* Ca2Au7Al12 (P-3): DFT-r2SCAN electrons per atom (filled shells, Au 5d) 9.6, band centre from the Fermi level (filled shells, Au 5d) -6.00 eV, electrons per atom (filled shells, Al 3p) 2.3, band centre from the Fermi level (filled shells, Al 3p) -3.87 eV
* C22H12F8N6NiO2 (P-1): DFT-HSE06 calculated band gap 2.9 eV